[optB88-vdW] Pt3In in C2/m, No. 12, Pb substituting for In (PbIn), 1 out of 8: density of states N(E) averaged over approximately EF ± 0.4 eV = 0.646 states/eV per atom
[HSE06] Ir3ZnGa2 in P4/mmm, No. 123 (remark: doubtful: it includes the strain energy of another functional's geometry): enthalpy of formation = -0.6 eV per atom